compound & space group & system & theory & remark & result \\
\hline
(001) surface of SnF$_4$ & - & reaction Sn* + 4 F* + 4 Htfac(g) → Sn vacancy + Sn(tfac)4(g) + 4 HF(g) (tfac = trifluoroacetylacetonate) at a top Sn atom (originally bonded to 6 F), 1.65 nm² surface cell & ωB97M-V//r²SCAN+rVV10 & r2SCAN+rVV10 missed its lab check on which materials etch & energy of the overall reaction per atom removed 4.00 eV \\
the aqueous cleavage of the Ta-O bond of TaO(OH)2-OTaO(OH)2 (a cluster model of Ta2O5) by water & - & 2 further explicit waters, in pure water, hydrolysis & r²SCAN-D4/SMD//B3LYP-D4 & this method missed its lab check; includes the metal's uptake of water; the metal may hold too few waters; forms with a further bridge, which can be much lower, were left out & Gibbs free energy of the reactant complex relative to the separated reactants at 25 °C -71.1 kJ mol⁻¹; ΔG of the product complex vs. separated reactants (25 °C) -20.4 kJ mol⁻¹ \\
amorphous In$_2$O$_3$ & - & In atom (bonded to 6 O; 3.96 Å from the defect) at interstitial H (charge +1; as a hydroxyl; nearest metals In at 2.6 Å, In at 2.6 Å, In at 2.6 Å, In at 2.7 Å and In at 2.8 Å) & r2SCAN & such values missed their lab check, which had only other elements; a learned potential made the glass & ¹¹⁵In quadrupolar coupling constant C_Q 180 MHz; asymmetry parameter η of the electric field gradient tensor 0.25 \\
wurtzite aluminum nitride & P6$_3$mc & silicon–scandium complex (SiAl–ScAl), q = +1, point group C1 & PBEsol at r²SCAN's lattice & - & ⟨d(Si–N)⟩ over 4 N neighbors of the defect Si 1.773 angstrom \\